Formula & System & Functional & Remark & Initial-state O 1s core-level binding energy shift relative to the O average in the defect-free film [eV] & Initial-state contribution to the O 1s binding energy shift, referenced to the same atom with no defect present [eV] \\
\hline
a-InGaZnO4 cooled at a rate of 270 × 10¹² K/s & O atom (bonded to 1 In and 2 Ga; 3.12 Å from the defect) at interstitial H (charge -1; as H on metal; nearest metals Ga at 1.5 Å, Zn at 2.5 Å, In at 2.6 Å, Zn at 2.9 Å and In at 3.3 Å) & r²SCAN & not checked against measurements; a learned potential made the glass; usually not the lowest form at this charge; without the cell's charged background, about 0.2 eV higher per unit of positive charge; with the core hole its sign may differ & 0.13 & 0.21 \\